Computed values

Crystal	Symmetry	System	Functional	Remark	Site preference energy (by which it's more stable than H off-centre on a vacant Al site, in the Al-rich limit) [eV]	Site preference energy (by which it's more stable than H off-centre on a vacant Cu site, in the Al-rich limit) [eV]
CuAl2	I4/mcm	interstitial H, θ phase structure, 96-site supercell	r2SCAN meta-GGA	not checked against measurements	1.05	0.72